Simulation summary

Compound  Space group  System  experiment  Theory  Remark  Result
monoclinic SnSi3CGe3  No. 8  +0.75% biaxial strain in the (010) plane  -  PET-OMAD-S (machine-learned potential)  -  elastic strain energy 1.133 meV per atom; mean in-plane stress σ∥ (positive = tensile) 1.189 GPa
orthorhombic ordered Ge0.25Si0.75  No. 42  -1% uniaxial strain along [001]  -  SevenNet-l3i5 (machine-learned potential)  -  volume per atom 22.2 Å^3/atom
monoclinic CdHg2Te3  No. 5  -  -  revPBE  -  calculated Eg (direct) 0.902 eV
TaVCSi  R3m  -  -  PET-OMat-S (machine-learned potential)  -  c11 248.9 GPa; c12 128.4 GPa; c13 158.4 GPa; c33 279.6 GPa; c44 -1.49 GPa
Hf3Zr2C5  R-3m  +5.4% shear strain between [0001] and [1-100]  -  revPBE  -  DOS within ~0.2 eV of EF 0.137 states/eV per atom
tetragonal yttrium oxychloride  No. 129  +3% biaxial strain in the (001) plane  -  PBEsol  -  ε(0) 24.3
tetragonal lead titanate  No. 99  -  -  WC  -  calculated Eg (direct) 2.191 eV
trigonal RuNbN2  No. 156  -  -  SCAN  -  DOS within ~0.2 eV of EF 0.384 states/eV per atom; mean Fermi velocity ⟨vF⟩ 5.574 10⁵ m/s
rhombohedral Sb2S3 (antimony trisulfide)  No. 166  -  Sb2S3 (stibnite, Pnma): density = 4.63 g/cm³ (specific gravity of mineral)  PBE+D3(BJ)  -  ρ 4.779 g/cm3; nearest-neighbor distance averaged over all atoms 2.705 angstrom; cell length a 3.880 angstrom; c 27.16 angstrom; mean first-shell distance at the S site 2.767 angstrom
rhombohedral MgZnGe2O6  No. 146  -  -  PBEsol  -  effective mass of electrons 0.28 m₀
orthorhombic ordered Si0.5Ge0.5  No. 51  -2.4% biaxial strain in the (100) plane  -  GFN1-xTB (tight binding)  -  volume per atom 22.5 Å^3/atom
BSb  -  sheet, +1.2% biaxial strain in its plane  -  HSE06  -  valence band maximum below the vacuum level 4.79 eV
CuAl2B6  C2/m  -  -  PBEsol  -  volume per atom 8.4 Å^3/atom
monoclinic Bi4AsO4I  No. 12  -  -  MACE-MPA-0 (machine-learned potential)  without LO-TO splitting  ω_max(Γ) 459 cm^-1
Y4PTe3  Pm-3m  -  -  SevenNet-l3i5 (machine-learned potential)  -  volume per atom 27.8 Å^3/atom
NiI2 (nickel iodide)  -  free-standing 2D crystal  -  TPSS  -  valence band maximum below the vacuum level 5.39 eV